| Compound | Case | Theory | Remark | Distance from central Ir to ligand O [Å] | Distance from central Ir to ligand N [Å] | Nitrogen–iridium–nitrogen angle [deg] | Minimum bond angle θ(N–Ir–O) [deg] | Widest N–Ir–O angle [deg] | Oxygen–iridium–oxygen angle [deg] |
|---|---|---|---|---|---|---|---|---|---|
| gaseous Ir(dmae)2⁻ | singlet, anion of: bis(2-dimethylaminoethoxo)iridium | ωB97X-D3(BJ) | more diffuse functions might bind the anion more; the ion is at best metastable | 2.095 | 2.092 | 179 | 84 | 96 | 179 |